Computed values

| crystal | symmetry | case | functional | remark | result |
|---|---|---|---|---|---|
| adsorbate-free Pd(111) | - | reaction N2H4 → NHNH2* + H* (dissociative adsorption), slab model with a 1.05 nm² lateral cell | RPBE//r2SCAN+rVV10 | not checked against measurements; its electronic state is in doubt | adsorption energy before reaction, E(adsorbed) − E(separated) -0.25 eV; reaction energy with the separated reactants as the zero of energy, to the product -0.21 eV |
| amorphous Ga2O3 | - | Ga atom (bonded to 4 O; 2.43 Å from the defect) at interstitial H (charge +1; as a hydroxyl; nearest metals Ga at 2.4 Å, Ga at 2.5 Å, Ga at 3.0 Å, Ga at 3.1 Å and Ga at 3.2 Å) | HSE06 on r2SCAN geometries | such values missed their lab check; a learned potential made the glass; the sign means little, as η is near 1 | ⁷¹Ga quadrupole coupling constant (C_Q) -17.7 MHz |
| beta-Si$_3$N$_4$ | - | pair made of a carbon-on-nitrogen substitution and a germanium-on-silicon substitution, minimum-energy configuration at every charge state | r2SCAN meta-GGA | not checked against measurements | lowest eigenvalue of the elastic dipole tensor in charge state +1, with the Fermi level at the VBM (positive for lattice expansion) -6.3 eV; intermediate principal value of the elastic dipole tensor (positive = expansive) for charge state +1, Fermi level at the VBM 14.3 eV; maximum eigenvalue of the elastic dipole tensor P$_{ij}$ for q = +1 and E$_F$ = E$_{VBM}$ (positive = expansive) 15.7 eV |
| TaC | Fm$\bar{3}$m, No. 225 | randomly distributed F_C substitutional defects, C-site fraction 24%, overall site fraction 12.0/100 | DFT (PBEsol) | the lattice partly rebuilt itself on relaxing | Fermi-level DOS per atom 0.34 states/(eV atom) |
| amorphous indium gallium oxide with an atomic In:Ga ratio of 2:1 | - | O atom (bonded to 4 In; 3.80 Å from the defect) at an O vacancy (charge 0; the missing O was bonded to 2 In and 1 Ga; nearest metals Ga at 1.6 Å, In at 1.9 Å, In at 2.6 Å, Ga at 3.1 Å and In at 3.6 Å) | LAK on r2SCAN geometries | such values missed their lab check; a learned potential made the glass | ¹⁷O quadrupolar coupling constant C_Q 3.63 MHz |
| ordered Ga$_{0.5}$Al$_{0.5}$Sb | P$\bar{4}$m2, No. 115 | interstitial tantalum, ordered alloy, elemental reference states for all atomic chemical potentials | rev-vdW-DF2 with HSE06 band edges | a lower state may be missing; not checked against measurements | defect formation enthalpy with the Fermi energy at midgap 3.34 eV; most stable charge state with the Fermi level at midgap 1 e |
| luzonite Ga$_{0.75}$Al$_{0.25}$As | P$\bar{4}$3m, No. 215 | interstitial chromium, ordered alloy, elemental reference states for all atomic chemical potentials | r2SCAN with HSE06 band edges | a lower state may be missing; not checked against measurements | defect formation enthalpy with the Fermi energy at midgap 1.91 eV; most stable charge state with the Fermi level at midgap 1 e |
| GaN(10$\bar{1}$0):F,H (F on each top Ga, H on each top N) | - | recoil ejection of GaF from the surface, single 11.17 eV recoil event, entire GaF fragment knocked perpendicularly away from the surface, initially held by 3 Ga–N bonds with its Ga atom 1.60 Å lower than the highest atom, lateral cell area 0.99 nm², 0 K | r2SCAN molecular dynamics | - | sum of the sphere-projected local magnetic moments on the GaF at 11.8 fs 0.00 Bohr magnetons; sum of the sphere-projected local magnetic moments on the GaF at 22.3 fs 0.00 Bohr magnetons; sum of the sphere-projected local magnetic moments on the GaF at 35.8 fs 0.00 Bohr magnetons; sum of the sphere-projected local magnetic moments on the GaF at 53.8 fs 0.00 Bohr magnetons; sum of the sphere-projected local magnetic moments on the GaF at 77.8 fs 0.20 Bohr magnetons; sum of the sphere-projected local magnetic moments on the GaF at 115.3 fs 0.23 Bohr magnetons |